Calculations on wurtzite Al0.67Sc0.33N containing 8.33 at.% gallium relative to total cations ((0001) film, +3% biaxial strain, one Al28Sc16Ga4N48 SQS) with r2SCAN+rVV10 yield an average Born effective charge of N perpendicular to the c axis of -2.77 e and a mean Z*zz of N (z ∥ c) of -3.04 e.